{"formula": "Sn2As2Se5", "sg": "P-3m1", "case": "Br substituting for Se (next to 3 As), 1 in 20", "xc": "r2SCAN+rVV10", "remark": "doubtful: the cells may differ in a second way, such as a distortion that only some of them made, so their differences needn't come from the stated change", "substitution energy E_sub [eV]": -0.1}
{"formula": "Ag1 Ga1 Pd1 Pt1", "sg": "P4mm", "case": "Al_Ga, substituted fraction x = 1/8", "xc": "DFT-PBEsol", "substitution energy E_sub [eV]": -0.8}
{"formula": "D022 Pd₃In", "case": "As_In, substituted fraction x = 1/8", "xc": "hybrid DFT (HSE06)", "remark": "doubtful: it includes the strain energy of another functional's geometry", "substitution energy E_sub [eV]": 0.9}
{"formula": "Au3 Ge1 Sn4 Sr2", "sg": "C222", "case": "Cu_Au (5-fold site), substituted fraction x = 1/9", "xc": "DFT-PBEsol", "substitution energy E_sub [eV]": 0.6}
{"formula": "CaSc4Se5", "sg": "C2/m", "case": "Hf substituting for Sc (site 1 of 2), 1 in 12", "xc": "PET-OMAD-S (machine-learned potential)", "substitution energy E_sub [eV]": 1.6}
{"formula": "silicon(IV) selenide (SiSe₂)", "sg": "P2₁/c", "case": "Rh_Si (site 2 of 2), substituted fraction x = 1/8", "xc": "rVV10", "substitution energy E_sub [eV]": 1.5}
{"formula": "HfNb2Mo3", "sg": "P4/mmm", "case": "Ti substituting for Nb, 1 in 8", "xc": "r2SCAN+SOC", "remark": "doubtful: it includes the strain energy of another functional's geometry", "substitution energy E_sub [eV]": 0.2}
{"formula": "Au2 Ba1 P4", "sg": "Fddd", "case": "Pb_P, substituted fraction x = 1/16", "xc": "r2SCAN+rVV10", "substitution energy E_sub [eV]": 1.5}
{"formula": "ordered Hf₀.₅Zr₀.₅S₁.₅Te₀.₅", "sg": "P3̄m1", "case": "Br_S (site 3 of 3), substituted fraction x = 1/18", "xc": "MS0", "remark": "doubtful: it includes the strain energy of another functional's geometry", "substitution energy E_sub [eV]": 0.4}
{"formula": "ordered In₀.₄Ga₀.₆P₀.₂As₀.₈", "sg": "Cm", "case": "Al_In (next to 3 As and 1 P), substituted fraction x = 1/6", "xc": "AM05", "remark": "doubtful: it includes the strain energy of another functional's geometry", "substitution energy E_sub [eV]": -0.5}
{"formula": "Al3 Cu1 La3 Pd2", "sg": "P31m", "case": "Gd_La, substituted fraction x = 1/9", "xc": "DFT-PBEsol", "substitution energy E_sub [eV]": -0.2}
{"formula": "Al2 Sr1 Te4", "sg": "Cccm", "case": "Sn_Al, substituted fraction x = 1/8", "xc": "DFT-PBEsol", "substitution energy E_sub [eV]": 1.2}
{"formula": "ordered Hg₀.₅Zn₀.₅Se₀.₂₅Te₀.₇₅", "sg": "P4̄m2", "case": "As_Te (next to 2 Hg and 2 Zn), substituted fraction x = 1/12", "xc": "DFT (r2SCAN)", "substitution energy E_sub [eV]": 0.9}
{"formula": "ThSi2-type yttrium disilicide", "case": "Zr_Y, substituted fraction x = 1/10", "xc": "hybrid DFT (HSE06)", "substitution energy E_sub [eV]": 0.9}
{"formula": "Co1 Si1 Ti1", "sg": "P6̄2m", "case": "Ni_Co, substituted fraction x = 1/9", "xc": "DFT (r2SCAN)", "substitution energy E_sub [eV]": -0.2}
{"formula": "Fe2GeSi", "sg": "P4/mmm", "case": "Al substituting for Si, 1 in 8", "xc": "hybrid DFT (HSE06)", "remark": "doubtful: it includes the strain energy of another functional's geometry", "substitution energy E_sub [eV]": -0.6}
{"formula": "Al6 As1 P3 Sb2", "sg": "P3m1", "case": "Hg_Al (site 4 of 6), substituted fraction x = 1/18", "xc": "DFT (r2SCAN)", "remark": "doubtful", "substitution energy E_sub [eV]": 1.3}
{"formula": "Mo1 Nb1 S3 Se1", "sg": "Cm", "case": "P_Se (next to 3 Mo), substituted fraction x = 1/6", "xc": "r2SCAN+D3(BJ)", "substitution energy E_sub [eV]": 1.4}
{"formula": "Ag2HgGeS4", "sg": "I-42m", "case": "O substituting for S, 1 in 16", "xc": "GAM", "remark": "doubtful: it includes the strain energy of another functional's geometry", "substitution energy E_sub [eV]": -0.7}
{"formula": "Pt3 Si2 Sr1", "sg": "P6/mmm", "case": "Sn_Si, substituted fraction x = 1/12", "xc": "DFT-PBEsol", "substitution energy E_sub [eV]": 0.8}
{"formula": "Ag1 Au1 Ca2", "sg": "Fm3̄m", "case": "Pd_Au, substituted fraction x = 1/8", "xc": "PET-MAD-S 1.6 (machine-learned potential)", "substitution energy E_sub [eV]": 0.3}
{"formula": "Co4 Fe1 Ti1", "sg": "F4̄3m", "case": "Au_Co, substituted fraction x = 1/16", "xc": "MACE-MPA-0 (machine-learned potential)", "substitution energy E_sub [eV]": 1.0}
{"formula": "ordered PbZnSe₁.₆Te₀.₄", "sg": "P1", "case": "As_Se (site 8 of 8), substituted fraction x = 1/16", "xc": "hybrid DFT (HSE06)", "remark": "doubtful: it includes the strain energy of another functional's geometry", "substitution energy E_sub [eV]": 2.0}
{"formula": "Ca2 O7 Ru2", "sg": "I4₁/amd", "case": "P_O (next to 2 Ru), substituted fraction x = 1/28", "xc": "MS1", "remark": "doubtful: it includes the strain energy of another functional's geometry", "substitution energy E_sub [eV]": 4.4}
{"formula": "perovskite zinc metagermanate", "sg": "Pnma", "case": "Ga_Zn, substituted fraction x = 1/8", "xc": "r2SCAN+D3(BJ)-ATM+SOC", "remark": "doubtful", "substitution energy E_sub [eV]": 1.3}
{"formula": "wurtzite-stannite copper zinc tin sulphide", "case": "In_Zn, substituted fraction x = 1/4", "xc": "MACE-MPA-0 (machine-learned potential)", "substitution energy E_sub [eV]": 0.5}
{"formula": "MgAuZn2", "sg": "I4/mmm", "case": "Cd substituting for Zn, 1 in 16", "xc": "vdW-DF-cx", "remark": "doubtful: it includes the strain energy of another functional's geometry", "substitution energy E_sub [eV]": 0.2}
{"formula": "L21 TaCo₂Al", "case": "Sb_Co, substituted fraction x = 1/16", "xc": "OFR2", "remark": "doubtful: it includes the strain energy of another functional's geometry", "substitution energy E_sub [eV]": 4.2}
{"formula": "Be3 Te4 Zn1", "sg": "P4̄3m", "case": "Ga_Be, substituted fraction x = 1/12", "xc": "PET-OMat-S+D3(BJ) (machine-learned potential)", "substitution energy E_sub [eV]": 0.8}
{"formula": "Pt3 S4 Se1 Te1", "case": "P_S (site 1 of 2) in a sheet, substituted fraction x = 1/16", "xc": "PET-MAD-S 1.6 (machine-learned potential)", "substitution energy E_sub [eV]": 0.8}
{"formula": "Ba1 Bi1 Pt1", "sg": "P6̄m2", "case": "La_Ba, substituted fraction x = 1/8", "xc": "r2SCAN+SOC", "remark": "doubtful: it includes the strain energy of another functional's geometry", "substitution energy E_sub [eV]": -0.3}
{"formula": "ordered Cd₀.₆₂₅Hg₀.₃₇₅Se₀.₇₅Te₀.₂₅", "sg": "P1", "case": "As_Te (next to 2 Cd and 2 Hg), substituted fraction x = 1/4", "xc": "PET-OMat-S (machine-learned potential)", "substitution energy E_sub [eV]": 1.0}